| compound | symmetry | case | theory | result | expt. |
|---|---|---|---|---|---|
| orthorhombic NiAg | Pmma | - | r2SCAN | density of states within about 0.2 eV of the Fermi energy 0.947 states/eV per atom; DOS spin polarization near EF -66.77 %; highest spin moment of any atom 0.551 μB | - |
| orthorhombic Rb2GeSb2 | Ibam | - | BEEF-vdW | formation energy from the elements -0.33 eV atom⁻¹ | - |
| monoclinic GeSi5 | P2/c | - | GFN1-xTB (tight binding) | hole effective mass (harmonic mean over directions) 0.288 m₀ | - |
| Mn3Si | Pm-3n | at 6 GPa | OFR2 | density of states within about 0.2 eV of the Fermi energy 1.247 states/eV per atom; DOS spin polarization near EF 43.39 %; highest spin moment of any atom 0.716 μB | Mn3Si (DO3, Fm-3m) at ambient pressure: ordered moment = 0.19 μB (for Mn, A,C site) |
| tetragonal Pb2Sc2O5 | P4/mmm | - | mBEEF | formation energy from the elements -2.41 eV atom⁻¹ | - |
| rhombohedral Mn3Sn2Se2 | R-3m | no spin | MS0 | density of states within about 0.4 eV of the Fermi energy 0.695 states/eV per atom | - |
| trigonal BeCd5Te6 | P3m1 | - | LDA | calculated Eg^dir 0.611 eV | - |
| monoclinic SiSSe | P21/c | - | r²SCAN+D3(BJ) | volume per atom 24.9 Å³/atom | - |
| LaInCuTeSe2 | Pm | - | r2SCAN | D_calc 5.743 g/cm3; mean nearest-neighbour (NN) spacing 2.749 Å; cell parameter a 9.137 Å; b lattice parameter 4.159 Å; c-axis lattice parameter 9.392 Å; lattice parameter β (conventional cell) 102.4 degrees | - |
| orthorhombic VFe2C | Pna21 | - | PBEsol | longest C–X distance (X = first-shell neighbor) 2.387 Å | - |
| monoclinic CrTi2HfC2N2 | Cm | Cm order with 29% unlike pairs | HSE06 | net magnetic moment μ 0.32 Bohr magnetons per atom | - |
| cubic RuIr2Ge | Fm-3m | - | r2SCAN | density of states within about 0.2 eV of the Fermi energy 0.875 states/eV per atom; mean Fermi speed 3.786 10⁵ m/s; DOS spin polarization near EF -41.27 %; highest spin moment of any atom 1.658 μB | - |
| rhombohedral RbPrSe2 | R-3m | at 2 GPa | HSE06 | highest spin moment of any atom 1.982 μB | - |
| monoclinic PdNi6 | C2/m | - | EAM (force field) | lowest optical phonon frequency at Γ (imaginary shown as negative) 105.4 cm⁻¹ | - |
| rhombohedral Nb2RuCo3 | R-3m | - | PBEsol | density of states within about 0.2 eV of the Fermi energy 1.482 states/eV per atom | - |
| tetragonal Ta5WMo4 | P4/mmm | - | PBEsol+SOC | density of states within about 0.2 eV of the Fermi energy 0.679 states/eV per atom | - |